DFT results

r2SCAN+rVV10 predicts that hexagonal NbSe₂(0001) deposited on H-phase Ti₂AlN(0001) has a work of separation per unit area of 2.98 J m⁻², a shortest interfacial contact distance of 2.43 Å and a contact potential of 0.878 eV.
r2SCAN+rVV10 predicts that hexagonal InGaO₃(112̄0) deposited on tetragonal AgGaS₂(101) has a work of separation per unit area of 1.06 J m⁻², a shortest interfacial contact distance of 1.79 Å and an interface dipole (ID) of -1.36 eV.